Computed values

## FeCo5 (Cmmm), (010) surface, 10.5 Å film
HSE06 results
remark: doubtful: it includes the strain energy of another functional's geometry
E_surf: 1.9 J/m2

## Al₆Au₃Co (P3m1), v_Au⁰ defect (next to 8 Al and 3 Au), 40-atom cell, from the pure elements
r2SCAN results
remark: doubtful
formation enthalpy: 1.3 eV

## Pt2Ni3 (I4/mmm), (110) surface, 3.8 Å film
HSEsol results
remark: doubtful: it includes the strain energy of another functional's geometry
E_surf: 2.1 J/m2

## CN₂O₃Ti₆(1 0 0) slab (C2/m), 6.4 Å film
HSE12 results
computed electronic band gap: 0.0 eV